| compound | space group | system | method | remark | result |
|---|---|---|---|---|---|
| Cd2SSe | R3m | (11-20) surface, 6.3 Å film | HSE06@PBE | - | CBM depth below vacuum 3.85 eV |
| GaAlNAs | P3m1, no. 156 | Li_i^0, vs. pure elements, 32 atoms/cell | DFT (PBEsol) | doubtful: it includes the strain energy of another functional's geometry | formation energy -0.11 eV |
| YFe2B2 (100) | I4/mmm, no. 139 | 7.2-Å-thick slab | vdW-DF-cx | doubtful: it includes the strain energy of another functional's geometry | surface formation energy 2.82 J/m2 |
| AlCl3 | C2/m, no. 12 | free-standing 2D crystal, layer count 2 | HSE06@PBE | - | theoretical direct band gap 6.931 eV |
| In2Sb2S3Te3 | Cm, no. 8 | free-standing 2D crystal, thickness 1 layer | PET-OMat-S+D3(BJ) (machine-learned potential) | - | cleavage energy 0.34 J/m2 |
| HfZr3Se4Te3S | - | free-standing 2D crystal | PET-OMAD-S (machine-learned potential) | doubtful: the cell and its end members may not have kept one structure | mixing energy relative to isostructural Hf4Se4Te3S and Zr4Se4Te3S sheets -0.190 meV atom⁻¹ |
| In2PAs (001) | P213, no. 198 | 7.4-Å-thick slab | HSE06 hybrid DFT | doubtful: the cells may differ in a second way, such as a distortion that only some of them made, so their differences needn't come from the stated change | CBM depth below vacuum 3.70 eV |
| icosahedral boron arsenide (B6As) | - | Ge_B (next to 6 B), site fraction 1/24 | DFT (PBE) | - | lattice constant a 6.215 angstrom; lattice constant c 12.25 angstrom; average distance from the impurity site to the 6 nearest atoms 2.121 angstrom; volumetric strain based on volume per atom 4.972 % |
| HfZrTi2Si3Ge | Pm, no. 6 | - | r2SCAN meta-GGA | - | formation enthalpy -0.80 eV per atom |
| PtP2SnSe6 | C2 | - | rev-vdW-DF2 | - | average interlayer spacing 6.811 angstrom |
| Ga2Al3As4Sb (11-20) | R3m, no. 160 | 8.1-Å-thick slab | DFT (PBEsol) | - | surface formation energy 0.68 J/m2 |
| ZrTiN2 | R-3m, no. 166 | Nb_Zr, site fraction 1/7 | DFT (PBE) | - | density of states within about 0.4 eV of the Fermi energy 0.379 states/eV per atom |